[r²SCAN+rVV10] 4H-SnS₂, neutral S vacancy (V_S), site 2a at 0 0 0.12, S-rich: total moment difference (final − initial) = 0.0 μB
[DFT (r2SCAN)] YPd₅Al₂(103) surface [I4/mmm, no. 139], outermost layer half a layer of Al, subsurface Pd: avg. surface energy γ_s = 1.79 J m⁻², mean tensile surface stress averaged over in-plane directions = 0.8 N/m
[DFT (r2SCAN)] h-BN [P6₃/mmc, no. 194], Al–Al defect pair (Al_B–Al_B) (remark: Al_B–Al_B(-1) has rearranged away from the named sites): pair binding energy (isolated defects minus complex) for (Al_B–Al_B)[-] formed from Al_B[-] + Al_B[0] = 1.21 eV
[DFT (r2SCAN)] CrB-type YCo(010) surface, outermost layer Y, subsurface Co: surface energy per unit area = 0.8 J m⁻²
[r²SCAN+rVV10] BaAgTeF(100) surface [P4/nmm, no. 129], outermost layer BaAgTeF, subsurface BaAgTeF, from the bulk band edges: ionization energy = 3.9 eV
[DFT (r2SCAN)] Cu₂CdSnSe₃S [Cm, no. 8], electron self-trapping (remark: no self-trapped carrier was found): energy gain upon self-trapping = 0.00 eV
[r²SCAN with HSE06 band edges] orthorhombic Y2W3O12 [Pbcn], interstitial O, in the growth that favours it most: charge-state +2 formation energy (E_F at the VB maximum) = 1.24 eV, charge-state +1 formation energy (E_F at the VB maximum) = 1.14 eV, charge-state 0 formation energy (E_F at the VB maximum) = 2.15 eV, charge-state -1 formation energy (E_F at the VB maximum) = 5.58 eV, charge-state -2 formation energy (E_F at the VB maximum) = 9.46 eV
[r²SCAN+rVV10] CrSbS₃ [P2₁/m, no. 11]: modulus of the Cr atomic spin moment with SO coupling = 2.83 μB, total spin moment (SOC included) = 3.00 μB per formula unit
[DFT (r2SCAN)] NdNiAl₄(010) surface [Cmcm, no. 63], outermost layer 2 Al, subsurface Al and, on the other side, outermost layer Al, subsurface Nd: avg. surface energy γ_s = 1.42 J m⁻², mean tensile surface stress averaged over in-plane directions = 0.3 N/m
[DFT (r2SCAN)] β-Ga₂O₃ [C2/m, no. 12], C–H defect pair (C_O–Hᵢ) (remark: C_O–H_i(+5) may not be converged; the host may rearrange around C_O–H_i(+5)): (5+/3+) thermodynamic transition level above the valence band edge = 0.63 eV
[hybrid DFT (HSE06)] ordered Mg₀.₂₅Zn₀.₇₅S(001) surface [Pm, no. 6], outermost layer ZnS, subsurface ZnS and ZnS, from the bulk band edges: electron affinity χ = 3.5 eV
[r²SCAN with HSE06 band edges] AgHg₂AlS₄ [I-42m, no. 121], Al-on-Hg antisite defect (Al_Hg), in the growth that favours it most: charge-state +1 formation energy (E_F at the VB maximum) = -1.07 eV, charge-state 0 formation energy (E_F at the VB maximum) = 0.49 eV
[hybrid DFT (HSE06)] Rb₂MoS₄(100) surface [Pnma, no. 62], outermost layer S, subsurface Rb, from the bulk band edges: ionization energy = 5.6 eV
[r²SCAN with HSE06 band edges] BaTaF₇ [Pa-3, no. 205], S substituting for F (S_F), site 24d at 0.05 0.12 0.26, in the growth that favours it most (remark: further charges may be stable): formation energy ΔE_f with the Fermi level at the center of the bandgap = 2.64 eV
[r²SCAN with HSE06 band edges] Li₂PdO₂ [Immm, no. 71], Pd vacancy (V_Pd) (remark: further charges may be stable): (0/-) thermodynamic transition level above the valence band edge = 0.93 eV, (0/-) thermodynamic transition level below the conduction band edge = 2.27 eV, (-/2-) thermodynamic transition level above the valence band edge = 1.92 eV, (-/2-) thermodynamic transition level below the conduction band edge = 1.28 eV
[DFT (r2SCAN)] KNaSO4 [P-3m1], (01-12) surface, ending in 2 O over O, from the bulk band edges: electron affinity χ = -0.6 eV